{"formula": "IrPt₂", "case": "(101̄0)-oriented slab, t_film ≈ 12 Å, surface ∥ parent {211}_cubic, outermost Pt → Ag", "xc": "DFT-LDA", "work function Φ [eV]": 4.92}
{"formula": "Cu2CdSiSe4", "sg": "Pmn21", "case": "Bi substituting for Si, 1 in 4", "xc": "DFT (PBEsol)", "ΔE_sub [eV]": 1.53}
{"formula": "Sn₆GaBi", "sg": "P4/mmm", "xc": "GAM", "remark": "doubtful: it includes the strain energy of another functional's geometry", "heat of formation [eV/atom]": -0.04}
{"formula": "MgY₂S₃", "sg": "P3̄m1", "case": "neutral Yᵢ defect, 24-atom supercell", "xc": "r2SCAN meta-GGA", "density of states N(E) averaged over approximately E_F ± 0.4 eV [states/eV per atom]": 0.358}
{"formula": "HfTiSe₄", "sg": "C2/m", "case": "free-standing 2D crystal, 1 monolayer", "xc": "optPBE-vdW", "cleaving energy [J m⁻²]": 0.34}
{"formula": "Mg₄In₂N", "sg": "I4₁/amd", "case": "neutral Vac_N defect, 28-atom supercell", "xc": "WC", "density of states N(E) averaged over approximately E_F ± 0.4 eV [states/eV per atom]": 0.258}
{"formula": "MgNiO₃ (0001) surface", "sg": "R3̄", "case": "13.5 Å thick", "xc": "DFT (PBEsol)", "theoretical band-gap energy [eV]": 0.68}
{"formula": "Cd₄Hg₆Se₄TeS₅", "sg": "Pm", "xc": "HSE06 hybrid DFT", "theoretical band-gap energy [eV]": 0.39}
{"formula": "RhGa3", "sg": "P42/mnm", "case": "(100) surface, 16.2 Å film", "xc": "DFT (PBEsol)", "work function Φ [eV]": 4.49}
{"formula": "1T-SiTe₂", "case": "Au_Si defect, 11.1% Au substitution", "xc": "BEEF-vdW", "density of states N(E) averaged over approximately E_F ± 0.4 eV [states/eV per atom]": 0.414}
{"formula": "Ga₄C₃", "sg": "C2/m", "xc": "r2SCAN meta-GGA", "remark": "doubtful: two programs disagree under PBEsol", "imaginary part of the refractive index at 589 nm": 0.126, "n at 193 nm": 2.674}
{"formula": "SiGeC₂", "sg": "P4̄m2", "xc": "DFT (PBEsol)", "volume [A^3/atom]": 11.1}
{"formula": "Y₅Ag (110) surface", "sg": "P4/mmm", "case": "7.5 Å thick", "xc": "MS-PBEl", "theoretical band-gap energy [eV]": 0.00}
{"formula": "ZrCuGa", "sg": "Imm2", "case": "neutral Ga vacancy, 24-atom cell, from the pure elements", "xc": "DFT (PBEsol)", "formation enthalpy [eV]": 3.10}
{"formula": "La₂AuCu (110) surface", "sg": "Pmn2₁", "case": "7.9 Å thick", "xc": "DFT (PBEsol)", "density of states N(E) averaged over approximately E_F ± 0.2 eV [states/eV per atom]": 0.960}
{"formula": "Zr2Cu3Al", "sg": "Fmmm", "xc": "PET-OMat-S (machine-learned potential)", "highest Gamma-point phonon wavenumber of the calculated cell [cm^-1]": 334.4}
{"formula": "AlN", "sg": "F-43m", "case": "Sb substituting for Al, 1 in 27", "xc": "r²SCAN+rVV10", "total magnetic moment per cell [μB]": 0.000, "largest local spin magnetic moment μ_spin [μB]": 0.000}
{"formula": "BaTa₂O₆ (010) surface", "sg": "C2/m", "case": "7.8 Å thick", "xc": "DFT (PBEsol)", "theoretical band-gap energy [eV]": 3.71, "expt.": "bulk BaTa2O6 (orthorhombic): band gap 4.1 eV"}
{"formula": "Pd₈SbSe₂ (100) surface", "sg": "C2/m", "case": "20.9 Å thick", "xc": "HISS", "remark": "doubtful: it includes the strain energy of another functional's geometry", "specific surface energy [J m⁻²]": 0.49}
{"formula": "InGa₂As₃", "sg": "C222₁", "xc": "HSE06 hybrid DFT", "theoretical largest spacing between adjacent energy levels near the Fermi level [eV]": 0.948, "theoretical electronic gap between occupied and empty levels [eV]": 0.948}
{"formula": "HfFe₅", "sg": "F4̄3m", "case": "neutral Hf_Fe defect (16-fold site), 24-site supercell, μ_Fe at the Fe-rich limit", "xc": "DFT (PBEsol)", "formation enthalpy [eV]": -0.12}
{"formula": "Cs₃RbTe₂Cl₈Br₄", "sg": "P4̄m2", "xc": "HSE06 hybrid DFT", "volume [A^3/atom]": 35.6}
{"formula": "L12 Pt₃Sn", "sg": "Pm3̄m", "case": "Lu_Sn defect, 1 in every 8 substituted", "xc": "HSE12", "density of states N(E) averaged over approximately E_F ± 0.4 eV [states/eV per atom]": 0.259}
{"formula": "ScIn₃GaN₅", "sg": "Imm2", "xc": "HSE06 hybrid DFT", "theoretical largest spacing between adjacent energy levels near the Fermi level [eV]": 1.344, "theoretical electronic gap between occupied and empty levels [eV]": 1.344}